When MgTaIrZn (1 1 0) [F-43m] (8.9 Å thick) is calculated with GAM, the work function is 4.21 eV.

We ran r²SCAN on a (110)-oriented film of BaSrIn (thickness ≈ 14 Å, Na substituted for the outermost Ba) and found that its work function is 2.78 eV.

When Hf2CSn (11-20) [R3m] (4.9 Å thick) is calculated with DFT-LDA, the work function is 3.71 eV.

We ran HSE on a (10-10)-oriented film of Sr2Zn6Ga3 (about 13 Å thick, orientation given in the ordered crystal's axes, with aluminum in place of the outermost gallium) and found that its work function is 3.36 eV.

We ran HSE on Ta9Nb2 (0 0 1) [C2/m] (10.9 Å thick) and found that its work function is 3.70 eV.

When a (110) film of LaYAgCu (about 8 Å thick, with Zn for the outermost Ag) is calculated with GGA-PBEsol, the work function is 3.21 eV.

When Zr3CoBi (1 0 0) [P21/m] (13.5 Å thick) is calculated with HSE, the work function is 3.70 eV.

When a (100) film of Ni2Si (about 8 Å thick) is calculated with HSE, the work function is 4.81 eV.

We ran r²SCAN on a (100)-oriented film of VPd2 (thickness ≈ 12 Å, Cu substituted for the outermost Pd) and found that its work function is 4.50 eV.

When the (0001) surface of La2Pd6P [R-3m] (11.3 Å film) is calculated with r²SCAN+SOC, the work function is 4.14 eV.

When the (001) surface of Ti5Ru6Sb [Immm] (19.6 Å film) is calculated with r²SCAN, the work function is 4.68 eV.

When Pd2Se3 (0001) [R-3c] (5.5 Å thick) is calculated with DFT-LDA, the work function is 5.77 eV.

We ran GGA-PBEsol on a (10-10) film of Y3PtIn3Sn2 (about 13 Å thick (on the ordered crystal's own axes)) and found that its work function is 3.53 eV.

We ran SCAN+rVV10 on the (010) surface of Sc4CoSb [C2/c] (12.2 Å film) and found that its work function is 3.49 eV.

We ran r²SCAN on NiIn2 (0 1 0) [Fddd] (9.4 Å thick) and found that its work function is 4.16 eV.

We ran r²SCAN on the (100) surface of In4Sn [P4/nbm] (12.9 Å film) (remark: doubtful) and found that its work function is 4.14 eV.

When the (110) surface of Sc5Ru4Au [P4/mmm] (9.1 Å film) is calculated with r²SCAN+SOC, the work function is 4.03 eV.

When CaV2Ga4 (1 0 1) [I4/mmm] (8.1 Å thick) is calculated with r²SCAN, the work function is 4.67 eV.

When Zr2Ni2Sb (1 0 0) [P4/mbm] (10.2 Å thick) is calculated with r²SCAN, the work function is 3.51 eV.

We ran DFT-LDA on IrCo7Ni2 (1 0 0) [C2/m] (12.5 Å thick) and found that its work function is 4.24 eV.

When Mn2Ni4Zn3 (1 0 0) [C2/m] (11.2 Å thick) is calculated with HSEsol, the work function is 3.91 eV.

We ran GGA-PBEsol on a (11-20)-oriented film of LaAuAs (about 9 Å thick, orientation given in the ordered crystal's axes, with nickel in place of the outermost gold) and found that its work function is 3.24 eV.

We ran HSEsol on a free-standing 2D crystal of HfTaSe2Te2 [P2/m] (layer count 1) (remark: doubtful) and found that its work function is 4.68 eV.

When Ti2NbGe6 (0 0 1) [C222] (20.2 Å thick) is calculated with vdW-DF2, the work function is 4.11 eV.

We ran rev-vdW-DF2 on Sr2Ag2Ge (0 1 0) [C2/c] (8.9 Å thick) and found that its work function is 2.93 eV.

We ran vdW-DF on the (001) surface of CrPdAs [Pnma] (15.1 Å film) and found that its work function is 4.28 eV.

When a (010)-oriented film of HfIn2 (thickness ≈ 14 Å, Sn substituted for the outermost In) is calculated with GGA-PBEsol, the work function is 3.95 eV.

When Ti2Sn (0 0 1) [Cmcm] (6.6 Å thick) is calculated with r²SCAN+D3(BJ), the work function is 4.21 eV.

When TiGa (0 0 1) [I41/amd] (19.2 Å thick) is calculated with HSE, the work function is 3.71 eV.

When the (110) surface of Ti4MnRh3 [P4/mmm] (4.2 Å film) is calculated with HSE, the work function is 4.25 eV.

We ran HISS on ZrPtSi2 (0 0 1) [Cmcm] (9.8 Å thick) and found that its work function is 4.56 eV.

We ran SCAN+rVV10 on the (001) surface of PdNi2P [Cmcm] (6.5 Å film) and found that its work function is 4.12 eV.